Computed values

According to rev-vdW-DF2, the band of the rock of CH3 bonded to C (mixed with the C-C stretch of CH3 bonded to C; the lower in wavenumber of 2 such; one mode per cell) at the reacting site before the step O-SiH2(NEt2)* + H2O → O-SiH2(OH)* + HNEt2 (earlier: SiH2(NEt2)2 binds at O-H and loses NEt2 as HNEt2) on amorphous InGaZnO4 with a surface OH density of 6.9 nm⁻² (slab model with a cell area of 1.2 nm²) (remark: not checked against measurements; one small patch, and a learned potential made the glass) has a surface-normal component of the infrared intensity per cell of 0.3 km/mol.